DFT results

Formula, Symmetry, Case, Theory, Remark, Result
"aqueous cleavage of the Si-O bond of SiF-O at a corner of the prism Si6O9, on the edge between its two triangles, whose other corners bear H (a cluster model of SiO2) by water", -, "in neat water with 3 additional explicit waters, associative route", PBE0-D3(BJ)/SMD//B3LYP-D4, this method missed its lab check, free energy of adduct intermediate IM3 with respect to the isolated reactants at 25 °C 60.0 kJ mol⁻¹; G(TS4) − G(separated reactants) for Si-O cleavage at 25 °C 62.5 kJ mol⁻¹; G(product complex) − G(separated reactants) at 25 °C 5.9 kJ mol⁻¹
gas-phase dissociative ionization e⁻ + W(C2Me2)(CO)5 → W(CO)5⁺ + MeC≡CMe + 2 e⁻, -, C2Me2: 2-butyne, r2SCAN-D4//ωB97X-D3(BJ), not checked against measurements, thermodynamic energy threshold E_thr at 0 K 9.88 eV
monoclinic hafnium oxide, -, "F–Ca complex (F_i–Ca_Hf), net magnetization 0 μB (q = -1), 1 μB (q = -2)", r2SCAN meta-GGA, the same atoms are lower as another defect; it has rearranged away from the named sites; one charge is never the lowest (negative U); this method missed its lab check, (-/2-) double acceptor level above the valence band 1.68 eV; (-/2-) double acceptor level below the conduction band 2.91 eV
F_O defect in amorphous In2O3, -, "O site with original O–In bond lengths of 2.12, 2.15, 2.17 and 2.47 Å, E_F at the CBM, referenced to ½F2 and ½O2", HSE06 hybrid DFT, a learned potential made the glass; not checked against measurements; one site in one model; includes a lasting rearrangement of the glass, ΔE_f (charge +1) -1.78 eV
W diffusion along the (11-21)[1-100] symmetric tilt grain boundary in hcp Ru, -, -, RPBE, the same calculation in r2SCAN missed its lab check, "relative energy of substitutional W, referenced to the most stable W state there 0.00 eV; substitutional tungsten–ruthenium vacancy pair energy relative to the most stable tungsten state there 1.67 eV"
"SiO2(101) (α-cristobalite, 4.9 single silanols/nm²)", -, "reaction Zn-O-H* + ZnEt2 → Zn-O-ZnEt* + C2H6 (next cycle's ligand exchange; following O-H* + ZnMe2 → O-ZnMe* + CH4 and then O-ZnMe* + H2O → O-Zn(OH)* + CH4; the grafted Zn is bonded to one O and one OH of the surface), periodic cell with a 1.63 nm² cross section", transition-state theory on HSE06-D3(BJ)//r2SCAN+rVV10 with a ωB97M-V cluster correction, r2SCAN+rVV10 missed its lab check on barriers; a barrierless path may exist; the reference surface relaxed to a lower form, "log10 k for the surface reaction of the adsorbed reactant (k in s⁻¹, 300 °C) 2.2; log10 k for the surface reaction of the adsorbed reactant (k in s⁻¹, 400 °C) 3.8"
rutile GeO2, P42/mnm, "Ga on Ge's site next to Ga on Ge's site, charge 0, spin 1, about Cs symmetry, nucleus: O with 3 Ge at 1.89 to 1.90 Å, 4.9 Å from the atom with the most spin, mean of 2 alike", r2SCAN on HSE06 geometries, in a test radical the isotropic part was over 25% off the all-electron value, isotropic hyperfine interaction with the oxygen-17 nucleus -2.82 MHz; electron–nuclear dipolar coupling constant T for ¹⁷O (A∥ = A_iso + 2T) -3.81 MHz
O vacancy near the interface of amorphous Al2O3 on one-layer MoS2, -, "4.4 Å from interface 1 on the amorphous Al2O3 side, site bound to 3 Al, Fermi energy at the valence band edge of the MoS2 monolayer, chemical potential from molecular O2", r2SCAN+rVV10, one site in one model; includes a wider rearrangement of the stack; not converged with the cell's size; a lower structure may be missing; not checked against measurements, "ΔE_f, charge state +2 2.38 eV"